First-principles data

At the DFT-PBEsol level, AlB3Sb2As2 [Pm, #6] shows an energy of mixing from B2SbAs and Al2SbAs in the R3m structure of 190.2 meV/atom.